orthorhombic Ag1 Co7 Cu1 Sn3 (Imm2, #44) was studied in DFT-PBEsol, where its formation energy per atom equals 0.12 eV atom⁻¹.
Within MACE-MPA-0 (machine-learned potential), tetragonal In1 Pd2 Zr1 (P4/mmm, #123) is found to have a formation energy per atom of -0.61 eV atom⁻¹.
tetragonal Al5 Nb1 Ta2 (I4/mmm, #139) was studied in TM, where its formation energy per atom equals -0.30 eV atom⁻¹.
Within DFT-r2SCAN, rhombohedral Ni1 Pd2 Sb4 (R-3m, #166) is found to have a formation energy per atom of -0.21 eV atom⁻¹.
Within LAK, monoclinic As2 In6 N1 P3 (Pm, #6) (remark: doubtful: it includes the strain energy of another functional's geometry) is found to have a formation energy per atom of -0.32 eV atom⁻¹.
Within RPA@PBEsol, tetragonal Al1 Cu1 Ru2 (P4/mmm, #123) (remark: doubtful: it includes the strain energy of another functional's geometry) is found to have a formation energy per atom of -0.11 eV atom⁻¹.
tetragonal Cu1 In2 Pd2 (I4/mmm, #139) was studied in PET-OMat-S (machine-learned potential), where its formation energy per atom equals -0.27 eV atom⁻¹.
monoclinic Cu8 Fe2 Pt1 (C2/m, #12) was studied in DFT-PBEsol, where its formation energy per atom equals 0.04 eV atom⁻¹.